Calculated properties

Compound; System; Theory; Remark; +1/-1 CTL referenced to the 4H-SiC VBM [eV]
C on Si's site with added F near the interface of nitrided SiO2 on the polar faces of 4H-SiC; 5.8 Å into the 4H-SiC from interface 1, the Si face, (0001), of 4H-SiC against nitrided SiO2; HSE06 hybrid DFT; "one site in one model; this method missed its lab check"; 1.84